First-principles data

Within TASK, Al3 In4 N2 Sb5 (space group R3m, no. 160) is found to have a DOS near EF (about ±0.4 eV) of 0.133 states/eV per atom. Within DFT (PBEsol), Br1 Cs1 I1 Rb1 (space group Imm2, no. 44) is found to have an electron band mass of 0.35 m_e. Within r2SCAN+D3(BJ)-ATM, Ag1 Cs4 Cu3 Po4 (space group I-42m, no. 121) is found to have a formation energy of -0.47 eV atom⁻¹. Within DFT (PBEsol), Pt3Cd (space group Pm-3m) (-1.6% biaxial strain in the (001) plane) (remark: without LO-TO splitting) is found to have a highest phonon wavenumber at q = 0 (without LO–TO splitting) of 201 cm⁻¹. P3 Sb1 Si2 Zn2 (space group C2, no. 5) was studied in SevenNet-l3i5 (machine-learned potential), where its mean atomic volume equals 21.3 A^3/atom. Within DFT (PBEsol), Au1 Ni2 Zn1 (space group I-4m2, no. 119) (at the lattice parameters of AuCu2Zn) is found to have a lowest zone-center optical phonon frequency (negative if imaginary) of 107.5 cm⁻¹. Within DFT (PBEsol), Bi1 Sc1 Zr1 (space group I4/mmm, no. 139) is found to have a mean atomic volume of 23.4 A^3/atom. Mg1 O3 V1 (space group Cmcm, no. 63) (+1.6% (100) biaxial strain) was studied in revTPSS, where its highest spin magnetic moment among all atomic sites equals 0.980 μB.